ordered Ga0.5Al1.5O3 (Cm, No. 8); HSE06 hybrid DFT; energy of formation: -2.82 eV/atom
Li2CdSe2 (Pmn21, No. 31); r2SCAN+rVV10; energy of formation: -1.12 eV/atom
Au2SiS3 (P-1, No. 2); r2SCAN+rVV10; energy of formation: -0.34 eV/atom
Mn2Ti3SnO12 (P-421m, No. 113); r2SCAN+U; energy of formation: -2.56 eV/atom
Zr2CuSb3 (P-4m2, No. 115); r2SCAN meta-GGA; energy of formation: -0.53 eV/atom
Pt8CuAg15 (Cm, No. 8); r2SCAN+rVV10; energy of formation: 0.01 eV/atom
CuV2O6 (Pbam, No. 55); HSE06 hybrid DFT; energy of formation: -2.02 eV/atom
BiGeTeSeI (R3m, No. 160); r2SCAN+D4; energy of formation: -0.28 eV/atom
PtGe3O8 (C2/m, No. 12); r2SCAN meta-GGA; energy of formation: -1.51 eV/atom
K8Bi7SbO24 (R3, No. 146); HSE06 hybrid DFT; energy of formation: -1.17 eV/atom
Ga2S3 (P321, No. 150); vdW-DF3-opt2; energy of formation: -0.64 eV/atom; vs experiment: Ga2S3 (Cc): formation enthalpy = -1.07 eV/atom (298 K)
Bi4S3F6 (I-43d); r2SCAN meta-GGA; energy of formation: -1.51 eV/atom
CsSc3Te4 (R-3m, No. 166); r2SCAN+rVV10; energy of formation: -1.39 eV/atom
Ni6RhCu (Fm-3m, No. 225); r2SCAN meta-GGA; energy of formation: 0.03 eV/atom
HgAl2S4 (I-4, No. 82); r2SCAN meta-GGA; energy of formation: -0.99 eV/atom
HfGeS (P4/nmm, No. 129); revTPSS; energy of formation: -1.19 eV/atom